First-principles data

Q: What does LAK on r²SCAN geometries give for a Ga atom (bonded to 5 O; 3.43 Å from the defect) at an O vacancy holding one H (charge +1; as H on metal; the missing O was bonded to 2 In and 1 Ga; nearest metals Ga at 1.7 Å, In at 2.1 Å, In at 2.3 Å, Ga at 3.4 Å and Ga at 3.5 Å) in amorphous In-Ga oxide (In:Ga = 1:2) (remark: such values missed their lab check; a learned potential made the glass)?
A: The nuclear quadrupole coupling constant C_Q of ⁷¹Ga is 21.5 MHz.

Q: What does LAK on r²SCAN geometries give for a Ga atom (bonded to 4 O at 1.81 to 1.85 Å) in a-InGaZnO (In:Ga:Zn = 1:4:1) (defect-free quenched configuration #3) (remark: such values missed their lab check; a learned potential made the glass; the sign means little, as η is near 1)?
A: The nuclear quadrupole coupling constant C_Q of ⁷¹Ga is 8.2 MHz.

Q: What does r²SCAN with semicore states give for a Ga atom (bonded to 4 O at 1.84 to 1.87 Å) (the higher in coupling of 2 such) in amorphous Ga<sub>2</sub>O<sub>3</sub> (defect-free quenched configuration #5) (remark: such values missed their lab check; a learned potential made the glass)?
A: The nuclear quadrupole coupling constant C_Q of ⁷¹Ga is 16.6 MHz.

Q: What does r2SCAN give for a Ga atom (neighbours O at 1.83, 1.97, 1.99, 2.00, 2.08 and 2.26 Å; nearest metal Ga at 2.83 Å; 2.69 Å from the defect) at interstitial H (charge +1; as a hydroxyl; nearest metals Ga at 2.4 Å, Ga at 2.6 Å, Ga at 2.7 Å, In at 2.8 Å and In at 2.9 Å) in amorphous InGaO_x (In/Ga = 1/5) (remark: such values missed their lab check; a learned potential made the glass)?
A: The nuclear quadrupole coupling constant C_Q of ⁷¹Ga is 27.2 MHz and the η<sub>Q</sub> is 0.74.

Q: What does HSE06 on r²SCAN geometries give for a Ga atom (bonded to 4 O; 2.53 Å from the defect) at interstitial H (charge +1; as a hydroxyl; nearest metals Ga at 2.4 Å, Ga at 2.4 Å, Ga at 2.4 Å, Ga at 2.5 Å and Ga at 2.9 Å) in amorphous GaZnO_x (Ga/Zn = 5/1) (remark: such values missed their lab check; a learned potential made the glass)?
A: The nuclear quadrupole coupling constant C_Q of ⁷¹Ga is -8.7 MHz.

Q: What does LAK on r²SCAN geometries give for a Ga atom (bonded to 4 O; 3.68 Å from the defect) at interstitial H (charge -1; as H on metal; nearest metals Zn at 1.7 Å, Zn at 1.7 Å, Ga at 2.6 Å, Ga at 3.0 Å and Zn at 3.4 Å) in amorphous GaZnO_x (Ga/Zn = 1/1) (remark: such values missed their lab check; a learned potential made the glass; the structure isn't a minimum in HSE06; usually not the lowest form at this charge)?
A: The nuclear quadrupole coupling constant C_Q of ⁷¹Ga is -11.3 MHz.

Q: What does r²SCAN with semicore states give for a Ga atom (bonded to 4 O at 1.82 to 1.87 Å) in a-InGaZnO (In:Ga:Zn = 3:2:1) (defect-free quenched configuration #5) (remark: such values missed their lab check; a learned potential made the glass)?
A: The nuclear quadrupole coupling constant C_Q of ⁷¹Ga is 13.7 MHz.

Task: estimate the HSE06 on r²SCAN geometries result for a Ga atom (bonded to 4 O; 3.02 Å from the defect) at an O vacancy (charge +2; the missing O was bonded to 1 In and 2 Ga; nearest metals Ga at 2.1 Å, In at 2.3 Å, Ga at 2.4 Å, Ga at 3.0 Å and In at 3.5 Å) in amorphous InGaO_x (In/Ga = 1/1) (remark: such values missed their lab check; a learned potential made the glass).
Answer: nuclear quadrupole coupling constant C_Q of ⁷¹Ga 10.2 MHz

Task: estimate the r2SCAN result for a Ga atom (bonded to 4 O; 3.75 Å from the defect) at an O vacancy holding one H (charge +1; as H on metal; the missing O was bonded to 4 Zn; nearest metals Zn at 2.0 Å, Zn at 2.0 Å, Zn at 2.9 Å, Zn at 2.9 Å and Zn at 3.3 Å) in a-InGaZnO (In:Ga:Zn = 1:3:6) (remark: such values missed their lab check; a learned potential made the glass).
Answer: nuclear quadrupole coupling constant C_Q of ⁷¹Ga 18.6 MHz and η<sub>Q</sub> 0.60

Q: What does LAK on r²SCAN geometries give for a Ga atom (bonded to 4 O at 1.80 to 1.91 Å) in amorphous GaZnO_x (Ga/Zn = 2/1) (defect-free quenched configuration #6) (remark: such values missed their lab check; a learned potential made the glass)?
A: The nuclear quadrupole coupling constant C_Q of ⁷¹Ga is 18.4 MHz.

Task: estimate the r²SCAN with semicore states result for a Ga atom (bonded to 4 O at 1.82 to 1.89 Å) (the higher in coupling of 2 such) in a-InGaZnO (In:Ga:Zn = 2:1:3) (defect-free quenched configuration #3) (remark: such values missed their lab check; a learned potential made the glass).
Answer: nuclear quadrupole coupling constant C_Q of ⁷¹Ga -12.8 MHz

Task: estimate the r2SCAN result for a Ga atom (bonded to 4 O; to 5 O without the defect; 2.84 Å from the defect) at interstitial H (charge +1; as a hydroxyl; nearest metals Ga at 2.3 Å, Ga at 2.6 Å, In at 2.7 Å, Ga at 2.8 Å and In at 3.0 Å) in a-InGaZnO (In:Ga:Zn = 1:2:1) (remark: such values missed their lab check; a learned potential made the glass).
Answer: nuclear quadrupole coupling constant C_Q of ⁷¹Ga 14.7 MHz and η<sub>Q</sub> 0.22

Q: What does HSE06 on r²SCAN geometries give for a Ga atom (bonded to 4 O; to 5 O without the defect; 2.12 Å from the defect) at an O vacancy (charge +2; the missing O was bonded to 1 In and 2 Ga; nearest metals Ga at 2.1 Å, In at 2.2 Å, Ga at 2.6 Å, Ga at 2.8 Å and In at 3.6 Å) in amorphous InGaO_x (In/Ga = 2/1) (remark: such values missed their lab check; a learned potential made the glass; includes a lasting rearrangement of the glass)?
A: The nuclear quadrupole coupling constant C_Q of ⁷¹Ga is 37.7 MHz.

Task: estimate the r2SCAN result for a Ga atom (bonded to 4 O; 3.04 Å from the defect) at an O vacancy holding one H (charge +1; as H on metal; the missing O was bonded to 1 Ga and 3 Zn; nearest metals Zn at 1.7 Å, Zn at 2.1 Å, Zn at 2.2 Å, Ga at 3.0 Å and Zn at 3.4 Å) in amorphous GaZnO_x (Ga/Zn = 1/5) (remark: such values missed their lab check; a learned potential made the glass).
Answer: nuclear quadrupole coupling constant C_Q of ⁷¹Ga 24.6 MHz and η<sub>Q</sub> 0.25

Task: estimate the r2SCAN result for a Ga atom (neighbours O at 1.86, 1.87 and 1.87 Å; H at 1.64 Å; nearest metal Ga at 3.01 Å; 1.64 Å from the defect) at interstitial H (charge -1; as H on metal; nearest metals Ga at 1.6 Å, In at 1.9 Å, Ga at 2.9 Å, In at 3.3 Å and Ga at 3.4 Å) in a-InGaZnO (In:Ga:Zn = 2:3:1) (remark: such values missed their lab check; a learned potential made the glass; usually not the lowest form at this charge; includes a lasting rearrangement of the glass).
Answer: nuclear quadrupole coupling constant C_Q of ⁷¹Ga -13.4 MHz and η<sub>Q</sub> 0.51

Task: estimate the HSE06 on r²SCAN geometries result for a Ga atom (bonded to 4 O; 3.94 Å from the defect) at interstitial H (charge -1; as H on metal; nearest metals Zn at 1.7 Å, Zn at 1.8 Å, Zn at 2.7 Å, Zn at 3.0 Å and Zn at 3.3 Å) in amorphous Ga-Zn oxide (Ga:Zn = 1:2) (remark: such values missed their lab check; a learned potential made the glass; usually not the lowest form at this charge; includes a lasting rearrangement of the glass).
Answer: nuclear quadrupole coupling constant C_Q of ⁷¹Ga -19.8 MHz

Q: What does LAK on r²SCAN geometries give for a Ga atom (bonded to 5 O; 2.68 Å from the defect) at interstitial H (charge -1; as a hydroxyl; nearest metals Ga at 2.5 Å, Zn at 2.5 Å, Zn at 2.6 Å, Ga at 2.7 Å and In at 2.9 Å) in a-InGaZnO (In:Ga:Zn = 1:3:2) (remark: such values missed their lab check; a learned potential made the glass; metals trap two of the electrons, and in HSE06 such forms are almost never as stable as charge +1; includes a lasting rearrangement of the glass)?
A: The nuclear quadrupole coupling constant C_Q of ⁷¹Ga is 15.9 MHz.

Task: estimate the r2SCAN result for a Ga atom (bonded to 5 O; 3.97 Å from the defect) at an O vacancy with one H 3.4 Å away (charge -1; as H on metal; the missing O was bonded to 3 In and 1 Zn; the metals nearest to the vacant site are Ga at 1.6 Å, In at 1.7 Å, In at 2.4 Å, Zn at 3.0 Å and In at 3.6 Å) in amorphous In-Ga-Zn oxide (In:Ga:Zn = 2:1:1) (remark: such values missed their lab check; a learned potential made the glass; metals trap two of the electrons, and in HSE06 such forms are almost never as stable as charge +1; the sign means little, as η is near 1).
Answer: nuclear quadrupole coupling constant C_Q of ⁷¹Ga -9.4 MHz and η<sub>Q</sub> 0.97